crystal  case  functional  remark  quadrupole coupling C_Q of ⁷¹Ga [MHz]  field-gradient asymmetry η
InGaZnO₄ in the amorphous phase  Ga atom (bonded to 4 O; 2.80 Å from the defect) at interstitial H (charge +1; as a hydroxyl; nearest metals Ga at 2.4 Å, In at 2.6 Å, Ga at 2.8 Å, Ga at 2.9 Å and Zn at 3.0 Å)  DFT-r2SCAN  such values missed their lab check; a learned potential made the glass; includes a lasting rearrangement of the glass  22.1  0.28